PtPd₂NiSi₂ (platinum palladium nickel silicide) (space group No. 115), -0.75% biaxial strain in the (100) plane / PBEsol / electronic DOS in a window of about ±0.2 eV centered on the Fermi energy 0.481 states/eV per atom / strain-induced change in total energy 1.306 meV/atom / mean in-plane stress (negative in compression) -2.030 GPa
HfVSe₂Te₂, two-dimensional (2D) nanosheet, +2% uniaxial strain along a shortest lattice vector / PBE / calculated energy gap 0.00 eV
In₂AlP₂As (space group No. 156) / PET-MAD-S 1.6 (machine-learned potential) / stiffness matrix element C44 29.53 GPa
Ba₂TiSnO₆ (barium titanium tin oxide) (space group No. 225), at 6 GPa / r2SCAN / cell length a 8.043 Å / calculated density 6.858 g/cm3 / mean nearest-neighbour distance 2.149 Å
MoSeTe (space group No. 156), P3m1 order with 7% unlike pairs / rev-vdW-DF2 / E_f -0.42 eV per atom
InGaNSb (space group No. 156), +3% biaxial strain in the (0001) plane, other dimensions held / MACE-MPA-0 (machine-learned potential) / strain-induced change in total energy 13.85 meV/atom / mean in-plane stress (negative in compression) 3.126 GPa
InGaSe₃ (indium gallium selenide) (space group No. 8) / PBE / calculated minimum direct band gap 0.653 eV
Mg₇ZnO₈ (magnesium zinc oxide) (space group No. 65), -2.25% uniaxial strain along [100], other dimensions held / PET-OMAD-S+D3(BJ) (machine-learned potential) / strain-induced change in total energy 5.329 meV/atom / σ (uniaxial, tension positive) -8.449 GPa
Ta₂NbMoC₂ (tantalum niobium molybdenum carbide) (space group No. 156) / PBEsol / E_f -0.52 eV per atom
MgZnO2 (space group I-42d), +1% biaxial strain in the (100) plane / rigid-ion Morse (force field) / strain-induced change in total energy 0.475 meV/atom / mean in-plane stress (negative in compression) 0.624 GPa
Ga₃PAs₂ (space group No. 156) / LDA / Debye temperature derived from elastic moduli 369.5 K
YSc2InN4 (space group I-4m2) / PBEsol / conduction-band effective mass 0.28 m_e
Al2BN3 (space group P63mc) / PBE (remark: doubtful: it includes the strain energy of another functional's geometry) / E_f -1.02 eV per atom
scandium oxide (space group No. 167), -1% uniaxial strain along [0001] / HSE06 / calculated energy gap 6.04 eV [expt.: unstrained Sc2O3 (Ia-3): band gap = 6.0 eV (approximate)]
orthorhombic yttrium chromite, +3% biaxial strain in the (001) plane / BLYP (remark: not the ground state) / net magnetization 0.60 μB/atom
SnGeO₄ (space group No. 65), +2% biaxial strain in the (001) plane / PBE (remark: without LO-TO splitting) / highest phonon wavenumber at q = 0 (without LO–TO splitting) 711 cm⁻¹
In2Ge2O7 (space group Fd-3m), at 3 GPa / PBEsol / cell length a 9.721 Å / calculated density 7.040 g/cm3 / mean nearest-neighbour distance 1.945 Å / min. In–1NN distance 2.105 Å / distance from In to its farthest first-shell neighbor 2.105 Å / relative volume change -1.356 %
SbIn₂As₃ (space group No. 187) / PBE / E_f 0.06 eV per atom
In₃Al₂N₅ (indium aluminum nitride) (space group No. 44) / HSEsol / calculated minimum direct band gap 1.786 eV [expt.: Al0.40In0.60N (alloy, P63mc): optical gap = 2.3 eV (film, 298 K, apparent gap, high residual carrier concentration, optical transmittance)]
ZrV₃N₄ (zirconium vanadium nitride) (space group No. 221) / PBEsol / polycrystalline longitudinal elastic wave velocity v_l 9.038 km/s / v_t (polycrystal) 5.126 km/s / Debye temperature derived from elastic moduli 802.8 K
Ge₅Si (space group No. 44), +0.5% biaxial strain in the (001) plane / SevenNet-0 (machine-learned potential) / strain-induced change in total energy 0.294 meV/atom / mean in-plane stress (negative in compression) 0.399 GPa
ZrSnS₄ (zirconium tin sulfide), two-dimensional (2D) nanosheet / HSE06 / calculated minimum direct band gap 1.749 eV
HfNbVWO₈ (space group No. 47) / PET-OMat-S (machine-learned potential) / cell volume per atom 12.1 Å3/atom
MgAl₂ZrO₆ (magnesium aluminum zirconium oxide) (space group No. 44) / SevenNet-0 (machine-learned potential) / lowest q = 0 optical phonon frequency ν_opt (minus sign if imaginary) -93.47 cm⁻¹